Computed values

formula & symmetry & system & functional & remark & result \\
\hline
ScAl₇N₈ & No. 8 & In substitutional on Sc, ordered alloy & r2SCAN meta-GGA & - & closest indium–nitrogen distance, charge state 0 2.08 Å; off-center displacement of In (charge state 0) 0.05 Å \\
α-quartz silicon dioxide & - & pair made of Cu at an interstitial site and a N substitutional on O, charge -1, spin 1/2, about C1 symmetry, nucleus: Si with 4 O at 1.65 to 1.74 Å and 1 Cu at 2.31 Å, 2.31 Å from the atom with the most spin & DD-PBE0 on HSE06 geometries & this charge is never the stable one; the isotropic part lacks core polarization & A_iso(²⁹Si) -422 MHz; anisotropic ²⁹Si hyperfine constant b (A∥ = a + 2b) -27.8 MHz \\
IGZO & No. 10 & pair made of an O interstitial and H at an interstitial site, cation-ordered cell, M = 1 μB at charge 0, M = 0 μB at charge -1 & HSE06 + one-dimensional multiphonon theory & one charge is never the lowest (negative U); near or past the s-wave limit, so it only shows fast capture; such values missed their lab check badly, and real capture can be far faster & direct MPE hole capture cross section at 300 K (initial charge -1) 3.8e-13 cm²; direct MPE hole capture cross section at 150 K (initial charge -1) 6.3e-13 cm²; direct MPE hole capture cross section at 450 K (initial charge -1) 3.3e-13 cm²; hole capture coefficient C_p at 300 K by direct multiphonon capture, initial charge state -1 3.1e-06 cm³/s; activation energy of the hole capture cross section near 300 K for charge state -1 -0.01 eV \\
antiperovskite La₃PbC & - & r²SCAN geometry & r²SCAN + SOC + Boltzmann transport with a constant mean free path & not checked against measurements & orbital contribution to the transverse MR ratio (3-axis avg., B·λ = 100 T·nm) 0.47 %; orbital contribution to the transverse MR ratio (3-axis avg., B·λ = 1000 T·nm) 15 %; longitudinal orbital magnetoresistance Δρ/ρ at Bℓ = 100 T nm, averaged over three axes 0.080 %; longitudinal orbital magnetoresistance Δρ/ρ at Bℓ = 1000 T nm, averaged over three axes 1.6 % \\
niobium metal & No. 229 & (112) coherent twin boundary, translated parallel to the fault from the ideal position, stretched 2% along both in-plane axes & r2SCAN meta-GGA & rough & dilatation normal to the fault plane 0.05 Å \\
Ru(0001), with a quarter layer of O in hcp hollows (2×2) & - & Si atom (in Br2Si; bonded to 2 Br, and to O and Ru of the surface) of reacted SiBr4 (split into Br2Si (on O and Ru) and 2 × Br (on Ru)), coverage 0.99 per nm² & r²SCAN on r²SCAN+rVV10 geometries & other products may be lower & ground-state Bader charge of Si 2.06 e; final-state partial charge on Si from Bader analysis, including the charge of the core hole 1.36 e; extra electrons in the adsorbate's Bader volumes with the core hole relative to the ground state (overestimate of charge transfer) 1.19 \\
beta-silicon nitride & No. 176 & Ta substitutional on Si, μ_tot(q = -1) = 0 μB, μ_tot(q = -2) = 1 μB & HISS & the spin is unsure; such values missed their lab check & vertical emission energy for recombination of a conduction band electron with the defect in charge state -1 0.14 eV; optical ionization energy (vertical) for electron detrapping from charge -2 1.76 eV; vertical emission energy for radiative hole capture at charge state -2 4.86 eV; vertical optical ionization energy, hole to the valence band, initial charge state -1 6.48 eV \\
H at the asymmetric 35.4° grain boundary (1 -4 1)/(-11 -4 5) (Σ27) in L12 Al3Sc & - & lowest-energy configuration found, 1.88 solute atoms/nm² & RPBE & not checked against measurements & average ΔE_seg per solute relative to the lowest-energy bulk site in Al₃Sc (negative values favor segregation) -0.82 eV \\
θ-CuAl₂(001) slab with one Sn atom substituted at the Cu site 3.5 Å below its Al-terminated surface & - & - & RPBE on rescaled rev-vdW-DF2 geometries & the same calculation in rev-vdW-DF2 missed its lab check on pure metals & substitutional defect formation energy with chemical potentials from solid α-Sn and solid Cu 2.03 eV \\
the gas-phase dissociative ionization e⁻ + Ru(CO)4(OH2) → Ru(CO)4⁺ + H2O + 2 e⁻ & - & - & B2GP-PLYP-D3(BJ)//ωB97X-D3(BJ) & not checked against measurements & 0 K thermochemical threshold energy 8.05 eV \\
diamond cubic Si & Fd-3m & Sc on Si's site, net spin 0 μB at charge +1 and 1 μB at charge 0, in a metastable form at charge +1 & r2SCAN meta-GGA & one charge would lose its carrier to a band; other motions may carry the capture; such barriers missed their lab check, and real ones can be far lower & Marcus barrier for electron capture in charge state +1 0.98 eV \\
2×1 reconstruction of the clean Ge(001) surface & - & reaction AsH2C(CH3)3(g) → AsHC(CH3)3* + H* (dissociative adsorption) at the two atoms of one dimer (bare Ge and bare Ge), lateral cell area of 2.56 nm² & rev-vdW-DF2//r²SCAN+rVV10 & r2SCAN+rVV10 missed its lab check on barriers & energy barrier measured from the adsorbed state 0.70 eV; transition-state energy relative to the separated reactants -0.32 eV; activation energy of the reverse reaction 1.19 eV \\
monoclinic hafnium dioxide & - & pair made of an O interstitial and a S substitutional on O, charge -2, on the O site with 3 Hf at 2.04 to 2.14 Å, atom: O with 3 Hf at 2.10 to 2.18 Å, 4 O at 2.35 to 2.62 Å and 1 S at 2.70 Å, part of the defect & PBEsol ΔSCF on r²SCAN geometries & such values missed their lab check & ΔE_B(O 1s) relative to the perfect-crystal O site average -1.38 eV \\
gas-phase protolysis Ir(MeCp)(chd) + HI → Ir(chd)I + MeCpH & - & MeCpH: 1-methylcyclopentadiene, chd: 1,3-cyclohexadiene & PW6B95-D3(BJ)//ωB97X-D3(BJ) & the same calculation in ωB97M-V missed its lab check on transition metals' reaction enthalpies & heat of reaction ΔH at 298 K 76.9 kJ/mol \\
single Sr atom on freestanding pristine graphene & - & at the site where it adsorbs & r²SCAN+rVV10 & - & q_Bader(Sr) 0.89 e; shortest strontium–carbon distance 2.88 Å \\
H interstitial near the amorphous HfO₂/amorphous InGa₃Zn₂O₈ interface & - & d = 3.4 Å from interface 2 into a-HfO₂, bonding: 1 O (q = +1), 2 Hf (q = -1) & r2SCAN meta-GGA & one site in one model; one charge is only metastable; the same calculation in HSE06 missed its lab check & (+1/0) charge transition level above the VBM of amorphous InGa₃Zn₂O₈ 4.20 eV; (+1/-1) charge transition level above the VBM of amorphous InGa₃Zn₂O₈ 2.69 eV \\
the gas-phase dissociative ionization e⁻ + CuCl(py) → Cu(py)⁺ + Cl + 2 e⁻ & - & py: pyridine & PBE0-D3(BJ)//ωB97X-D3(BJ) & not checked against measurements & 0 K thermochemical threshold energy 10.43 eV \\
TiN(100) (clean surface) & - & methoxytrimethylsilane adsorbed, lateral cell area 1.16 nm², under 10 Pa of gas & transition-state theory on rev-vdW-DF2//r²SCAN+rVV10 & not checked against measurements & log10 of the equilibrium fractional coverage by the intact molecule at 250 °C, ignoring reactions -7.1 \\
a shorted capacitor of polar (Pca21) HfO2 (001) between Si-ended WSi2(001) electrodes & - & 8 cation planes thick, tetragonal WSi2 strained to fit the film, abrupt single-domain model, polarization counted from cubic fluorite, planes counted from the interface that the polarization points away from & r²SCAN+rVV10 & not checked against measurements & mean net Bader charge on the cations of cation layer 1 2.54 e; mean net Bader charge on the cations of cation layer 2 2.66 e; mean net Bader charge on the cations of cation layer 3 2.66 e; mean net Bader charge on the cations of cation layer 4 2.66 e; mean net Bader charge on the cations of cation layer 5 2.66 e; mean net Bader charge on the cations of cation layer 6 2.66 e \\
loss of one O atom from adsorbed CHCHO to the Mo(111) surface, leaving C₂H₂* and O* & - & - & rev-vdW-DF2 & this method missed its lab check & activation energy from the adsorbed reactant 0.66 eV \\
organosilica glass (SiCOH) with Si:CH3 = 3:2 (model composition Si₂₇C₁₈O₄₅H₅₄) & - & one Ar atom, min.-energy site, 1 cell, d(center–nearest atom) = 2.79 Å in pristine glass, min. contact d(Ar···H) = 2.89 Å & r²SCAN on r²SCAN+rVV10 geometries & not checked against measurements; the glass is a bond-switching model & incorporation energy relative to the isolated gas species (negative if bound) -0.07 eV \\
gas-phase dissociation AlMe3⁻ → AlMe2 + CH3⁻ & - & - & ωB97M-V//ωB97X-D3(BJ) & not checked against measurements; the ion is at best metastable & fragmentation energy at 0 K 3.39 eV \\
gas-phase ion-pair formation e⁻ + SiH3(NsBu2) → SiH2(NsBu2)⁺ + H⁻ + e⁻ & - & - & r²SCAN-D4//ωB97X-D3(BJ) & not checked against measurements & 0 K thermochemical threshold energy 8.92 eV \\
Si(001)-(2×1):Cl & - & reaction Ge2H6(g) + Cl* → GeH3* + GeH3Cl(g) (exchange with a surface group; the two bonds swap partners) at a surface Ge atom next to Si, lateral cell area of 2.36 nm² & rev-vdW-DF2//r²SCAN+rVV10 & not checked against measurements; a lower path may exist & energy barrier measured from the adsorbed state 1.96 eV; transition-state energy relative to the separated reactants 1.74 eV; reverse barrier from the adsorbed products 1.88 eV \\
AlN(0001) slab with a mixed top termination of 75% Al–NH₂ and 25% Al–NH₃ & - & C atom (bonded to 3 H and Ga; one of 3 alike) of intact adsorbed GaMe3, coverage 1.00 × 10¹⁴ cm⁻² & r²SCAN+rVV10 & the slab has an unscreened polarization field & min. C-H bond distance 1.09 Å; longest C–H bond 1.10 Å; r(C-Ga) 1.99 Å; vertical distance above the highest heavy atom of the adsorbate-free surface 2.9 Å \\
the reactant complex of the gas-phase oxidative addition CuI + HCl → CuHClI & - & singlet & PW6B95-D3(BJ)//ωB97X-D3(BJ) & not checked against measurements & H − H(separated reactants) at 298 K -65.3 kJ/mol \\
amorphous oxide with a metal composition of In:Ga:Zn = 4:2:3 & - & Ga atom (bonded to 4 O; 2.79 Å from the defect) at interstitial H (charge +1; as a hydroxyl; nearest metals In at 2.6 Å, In at 2.6 Å, In at 2.7 Å, Ga at 2.8 Å and In at 3.0 Å) & r2SCAN meta-GGA & not checked against measurements; a learned potential made the glass; without the cell's charged background, about 0.2 eV higher per unit of positive charge; with the core hole its sign may differ & initial-state contribution to the Ga 1s binding energy shift from the average over Ga atoms in the defect-free film -0.34 eV; initial-state ΔBE(Ga 1s) vs. the same atom without the defect 0.19 eV \\
the reaction (CH3)3CN* + O* → CH3C(CH2)(CH3)N* + OH* on W(110) & - & - & r²SCAN+rVV10//rev-vdW-DF2 & the same calculation in rev-vdW-DF2 missed its lab check & E_a relative to separately adsorbed reactants 1.66 eV \\
gas-phase dissociative ionization e⁻ + AlMe2(StBu) → AlMe2 + StBu⁺ (rearranged) + 2 e⁻ & - & - & PBE0-D3(BJ)//ωB97X-D3(BJ) & not checked against measurements & 0 K thermochemical threshold energy 10.15 eV \\
H interstitial near the amorphous Al₂O₃/amorphous In₃GaZn₂O₈ interface & - & d = 5.8 Å from interface 1 into a-Al₂O₃, bonding: 1 O (q = +1), 2 Al (q = -1) & HSE06 hybrid DFT & one site in one model; shallow levels aren't counted; its depth differs with its charge & Fermi-level-independent charge state in the band gap of amorphous In₃GaZn₂O₈ 1 e \\
aqueous cleavage of the Si-C bond of SiF-CH2 at a corner of the cage Si4(CH2)6, whose other corners bear H (a cluster model of SiC) by HF2⁻ & - & 3 extra explicit H2O, [etchant] = 1 M, associative pathway & B3LYP-D4/C-PCM & this method missed its lab check & free energy difference at 25 °C between the two points that fix the ωB97M-V barrier (upper minus lower) 185.8 kJ/mol \\
gaseous Nb(NtBu)H & - & name: (tert-butylimido)hydridoniobium & ωB97M-V//ωB97X-D3(BJ) & - & 2S+1 (ground state) 3 \\